Computed values

## zircon-type LuVO4 in I41/amd
PET-OMAD-S (machine-learned potential) results
elastic stiffness coefficient c44: 29.60 GPa
VRH Poisson's ratio: 0.310
longitudinal acoustic velocity (polycrystalline average): 5.321 km s⁻¹
transverse elastic wave velocity in the polycrystal: 2.794 km s⁻¹
Debye temperature from elastic constants: 396.8 K

## AlN3ScY in P3m1, No. 156
PET-OMAD-S (machine-learned potential) results
elastic stiffness coefficient c44: 115.7 GPa
VRH Poisson's ratio: 0.251
longitudinal acoustic velocity (polycrystalline average): 8.394 km s⁻¹
transverse elastic wave velocity in the polycrystal: 4.843 km s⁻¹
Debye temperature from elastic constants: 715.3 K

## BiSe2Tl in R-3m, No. 166
PBEsol results
elastic stiffness coefficient c44: 32.55 GPa
VRH Poisson's ratio: 0.273
longitudinal acoustic velocity (polycrystalline average): 2.979 km s⁻¹
transverse elastic wave velocity in the polycrystal: 1.665 km s⁻¹
Debye temperature from elastic constants: 180.2 K

## half-Heusler GeHfPt in F-43m, No. 216
LDA results
elastic stiffness coefficient c44: 85.90 GPa
VRH Poisson's ratio: 0.329
longitudinal acoustic velocity (polycrystalline average): 4.468 km s⁻¹
transverse elastic wave velocity in the polycrystal: 2.256 km s⁻¹
Debye temperature from elastic constants: 284.2 K

## InGaN2 in R3m, +1.5% uniaxial strain along [0001]
PBEsol results
elastic stiffness coefficient c44: 58.46 GPa
strain energy: 2.342 meV/atom
σ_uniaxial (tensile > 0): 4.115 GPa
VRH Poisson's ratio: 0.296
longitudinal acoustic velocity (polycrystalline average): 6.098 km s⁻¹
transverse elastic wave velocity in the polycrystal: 3.285 km s⁻¹

## Mo3Ta2 in R-3m, No. 166
PET-OMat-S (machine-learned potential) results
elastic stiffness coefficient c44: 103.7 GPa
VRH Poisson's ratio: 0.330
longitudinal acoustic velocity (polycrystalline average): 5.186 km s⁻¹
transverse elastic wave velocity in the polycrystal: 2.615 km s⁻¹
Debye temperature from elastic constants: 341.8 K

## AsGaPTl in R3m, No. 160
PBEsol results
elastic stiffness coefficient c44: 28.80 GPa
VRH Poisson's ratio: 0.274
longitudinal acoustic velocity (polycrystalline average): 4.045 km s⁻¹
transverse elastic wave velocity in the polycrystal: 2.257 km s⁻¹
Debye temperature from elastic constants: 256.4 K

## CaNi2P2 in I4/mmm
PET-OMAD-S (machine-learned potential) results
elastic stiffness coefficient c44: 89.11 GPa
VRH Poisson's ratio: 0.248
longitudinal acoustic velocity (polycrystalline average): 6.516 km s⁻¹
transverse elastic wave velocity in the polycrystal: 3.772 km s⁻¹
Debye temperature from elastic constants: 519.3 K

## Pt
vdW-DF2 results
elastic stiffness coefficient c44: 45.53 GPa
VRH Poisson's ratio: 0.413
longitudinal acoustic velocity (polycrystalline average): 3.369 km s⁻¹
transverse elastic wave velocity in the polycrystal: 1.296 km s⁻¹
Debye temperature from elastic constants: 168.6 K
experiment: C44 = 76.5 GPa (fcc), Poisson's ratio = 0.397, longitudinal speed of sound = 4080 m/s (fcc, 293 K), transverse speed of sound = 1.67 km/s (polycrystal, 293 K), Debye temperature = 230 K (approximate value)

## N2RuV in P-6m2, No. 187
MACE-MPA-0 (machine-learned potential) results
elastic stiffness coefficient c44: 94.48 GPa
VRH Poisson's ratio: 0.349
longitudinal acoustic velocity (polycrystalline average): 7.664 km s⁻¹
transverse elastic wave velocity in the polycrystal: 3.689 km s⁻¹
Debye temperature from elastic constants: 589.3 K

## OZn, at a pressure of 12 GPa
PET-OMAD-S (machine-learned potential) results
elastic stiffness coefficient c44: 22.94 GPa
VRH Poisson's ratio: 0.434
longitudinal acoustic velocity (polycrystalline average): 6.134 km s⁻¹
transverse elastic wave velocity in the polycrystal: 2.091 km s⁻¹
Debye temperature from elastic constants: 318.4 K
experiment: OZn (hexagonal, P63mc) at ambient pressure: C44 = 44 GPa; OZn (hexagonal, point group 6mm, P63mc) at ambient pressure: longitudinal speed of sound = 6400 m/s (single crystal, extensional mode); OZn (wurtzite, P63mc) at ambient pressure: Poisson's ratio = 0.35 (single crystal, average computed from measured stiffnesses), transverse speed of sound = 2.833 km/s (single crystal, 293 K, Hill average from single-crystal constants, ultrasonic pulse), Debye temperature = 416 K (calorimetric, low-temperature limit)

## Nb2Ru3Ti in P4/mmm, No. 123
MACE-MPA-0 (machine-learned potential) results
elastic stiffness coefficient c44: 48.43 GPa
VRH Poisson's ratio: 0.361
longitudinal acoustic velocity (polycrystalline average): 5.596 km s⁻¹
transverse elastic wave velocity in the polycrystal: 2.606 km s⁻¹
Debye temperature from elastic constants: 350.3 K

## BeCl2 in P3_121, No. 152
PET-OMAD-S (machine-learned potential) results
elastic stiffness coefficient c44: 18.62 GPa
VRH Poisson's ratio: 0.229
longitudinal acoustic velocity (polycrystalline average): 4.349 km s⁻¹
transverse elastic wave velocity in the polycrystal: 2.578 km s⁻¹
Debye temperature from elastic constants: 310.4 K

## antifluorite Na2Se
LDA results
elastic stiffness coefficient c44: 16.80 GPa
VRH Poisson's ratio: 0.258
longitudinal acoustic velocity (polycrystalline average): 4.251 km s⁻¹
transverse elastic wave velocity in the polycrystal: 2.427 km s⁻¹
Debye temperature from elastic constants: 276.3 K

## HfTiNbN3 in I4mm
PET-MAD-S 1.6 (machine-learned potential) results
elastic stiffness coefficient c44: 87.19 GPa
VRH Poisson's ratio: 0.270
longitudinal acoustic velocity (polycrystalline average): 6.614 km s⁻¹
transverse elastic wave velocity in the polycrystal: 3.715 km s⁻¹
Debye temperature from elastic constants: 556.6 K

## ordered W0.5Mo0.5 in P4/nmm, No. 129
PET-OMAD-S (machine-learned potential) results
elastic stiffness coefficient c44: 99.19 GPa
VRH Poisson's ratio: 0.329
longitudinal acoustic velocity (polycrystalline average): 5.304 km s⁻¹
transverse elastic wave velocity in the polycrystal: 2.675 km s⁻¹
Debye temperature from elastic constants: 358.0 K

## half-Heusler TiNiGe in F-43m
LDA results
elastic stiffness coefficient c44: 105.3 GPa
VRH Poisson's ratio: 0.267
longitudinal acoustic velocity (polycrystalline average): 6.574 km s⁻¹
transverse elastic wave velocity in the polycrystal: 3.704 km s⁻¹
Debye temperature from elastic constants: 507.2 K

## ordered Al0.25Sc0.25In0.5N in R-3m, No. 166
PET-OMAD-S (machine-learned potential) results
elastic stiffness coefficient c44: 95.00 GPa
VRH Poisson's ratio: 0.270
longitudinal acoustic velocity (polycrystalline average): 7.184 km s⁻¹
transverse elastic wave velocity in the polycrystal: 4.033 km s⁻¹
Debye temperature from elastic constants: 598.4 K

## C2MoNbZr in R3m, No. 160
PET-OMat-S (machine-learned potential) results
elastic stiffness coefficient c44: 81.50 GPa
VRH Poisson's ratio: 0.283
longitudinal acoustic velocity (polycrystalline average): 6.767 km s⁻¹
transverse elastic wave velocity in the polycrystal: 3.725 km s⁻¹
Debye temperature from elastic constants: 521.2 K

## AgCuAl in F-43m
PBEsol results
elastic stiffness coefficient c44: 7.50 GPa
VRH Poisson's ratio: 0.457
longitudinal acoustic velocity (polycrystalline average): 4.106 km s⁻¹

## AlNbRhRu in P4mm, No. 99
PET-OMat-S (machine-learned potential) results
elastic stiffness coefficient c44: 89.92 GPa
VRH Poisson's ratio: 0.343
longitudinal acoustic velocity (polycrystalline average): 5.781 km s⁻¹
transverse elastic wave velocity in the polycrystal: 2.830 km s⁻¹
Debye temperature from elastic constants: 384.7 K

## ordered Cd0.5Hg0.5S in P-4m2, No. 115
PET-OMAD-S (machine-learned potential) results
elastic stiffness coefficient c44: 24.23 GPa
VRH Poisson's ratio: 0.378
longitudinal acoustic velocity (polycrystalline average): 3.581 km s⁻¹
transverse elastic wave velocity in the polycrystal: 1.583 km s⁻¹
Debye temperature from elastic constants: 181.9 K

## Al4Sb3As in R3m
PET-MAD-S 1.6 (machine-learned potential) results
elastic stiffness coefficient c44: 26.97 GPa
VRH Poisson's ratio: 0.268
empirically estimated Vickers hardness: 4.508 GPa
longitudinal acoustic velocity (polycrystalline average): 4.801 km s⁻¹
transverse elastic wave velocity in the polycrystal: 2.703 km s⁻¹
Debye temperature from elastic constants: 295.4 K

## AgGa2Ti in P-6m2, No. 187
PET-OMat-S (machine-learned potential) results
elastic stiffness coefficient c44: 65.51 GPa
VRH Poisson's ratio: 0.267
longitudinal acoustic velocity (polycrystalline average): 4.736 km s⁻¹
transverse elastic wave velocity in the polycrystal: 2.669 km s⁻¹
Debye temperature from elastic constants: 345.0 K